DFT results

Li8TeSe3O16 in P2, neutral Li vacancy (site 2 of 5), 28-atom cell by GW (G₀W₀@r2SCAN) -> calculated maximum gap around the Fermi energy 2.334 eV, calculated energy gap between occupied and unoccupied states 2.334 eV
Sc3Ni7B2 in C2/m, monoclinic, neutral Ni-site vacancy (12-fold site), 36-atom supercell, referenced to the pure elements by HSE06 hybrid DFT (remark: doubtful: it includes the strain energy of another functional's geometry) -> formation energy E_f 2.32 eV